amorphous HfO2 slab terminated by 6.7 F per nm², MoO2Cl2 adsorbed on a full inhibitor layer of butanethiol (bound by BuSH + F* → C4H9S* + HF; 4.2 per nm²), less one molecule per cell,, 1.19 nm² cell, gas at 10 Pa; transition-state theory on HSE06-D3(BJ)//r²SCAN+rVV10 (remark: not checked against measurements; one patch of a glass that a learned potential made; the slab has a lower form; with estimated vibrations); log₁₀ of the equilibrium fractional surface coverage of the undissociated molecule at 400 °C, reactions excluded: -6.1
bare Ru(0001), reaction Hf(OiPr)4 → C12H27HfO4* + H* (by C-H scission; Hf(OiPr)4 = tetraisopropoxohafnium) at a full inhibitor layer of (dimethylamino)trimethylsilane (bound by SiMe3(NMe2) → SiC5H14N* + ½ H2; 1.9 per nm²), 1.57 nm² cell; optB88-vdW//r²SCAN+rVV10 (remark: not checked against measurements; an unconfirmed saddle; the inhibitors move aside, over an unknown barrier); activation barrier relative to the adsorbed state: 0.92 eV
a-SiO2 (4.1 OH/nm²), GaCl3 adsorbed on a full inhibitor layer of (dimethylamino)trimethylsilane (bound by SiMe3(NMe2) + H* → SiC3H9* + C2H7N; 2.8 per nm²), 1.45 nm² cell; transition-state theory on optB88-vdW//r²SCAN+rVV10 (remark: not checked against measurements; one patch of a glass that a learned potential made; the slab has a lower form; with estimated vibrations); activation energy for molecular desorption from the Arrhenius equation at 250 °C: 0.75 eV; common logarithm of k_des in s⁻¹ for the molecularly adsorbed species leaving intact at 150 °C: 9.1; common logarithm of k_des in s⁻¹ for the molecularly adsorbed species leaving intact at 250 °C: 10.8; common logarithm of k_des in s⁻¹ for the molecularly adsorbed species leaving intact at 350 °C: 12.0
clean TiN(100), MoCl5 adsorbed on a full inhibitor layer of imidazole (bound by imidazole → C3H3N2* + ½ H2; 3.9 per nm²), less one molecule per cell,, 1.78 nm² cell; rev-vdW-DF2//r²SCAN+rVV10 (remark: not checked against measurements; the inhibitors move aside, over an unknown barrier); energy of molecular adsorption, with negative values meaning bound: -4.08 eV
bare Cu(111), reaction Ru(tmm)(CO)3 → Ru(CO)3* + tmm* (Ru(tmm)(CO)3 = tricarbonyl(trimethylenemethane)ruthenium) at a full inhibitor layer of butanoic acid (bound by nPrCOOH → C4H7O2* + ½ H2; 6.1 per nm²), 1.48 nm² cell, gas at 10 Pa; transition-state theory on rev-vdW-DF2//r²SCAN+rVV10 (remark: not checked against measurements; a surface atom is drawn up, over an unknown barrier; from a constrained structure, not a true saddle; its electronic state is in doubt; the final products' energy is unknown; the inhibitors move aside, over an unknown barrier; with estimated vibrations); log₁₀ of the net reaction rate per surface site (s⁻¹) at 150 °C, side reactions ignored: -39.4; log₁₀ of the net reaction rate per surface site (s⁻¹) at 250 °C, side reactions ignored: -32.0; log₁₀ of the net reaction rate per surface site (s⁻¹) at 350 °C, side reactions ignored: -26.9
clean W(110), Mo(CO)6 adsorbed on a full inhibitor layer of aniline (bound by aniline → C6H6N* + ½ H2; 2.7 per nm²), 1.48 nm² cell, gas at 10 Pa; transition-state theory on optB88-vdW//r²SCAN+rVV10 (remark: not checked against measurements; with estimated vibrations); log₁₀ of the equilibrium fractional surface coverage of the undissociated molecule at 250 °C, reactions excluded: -6.5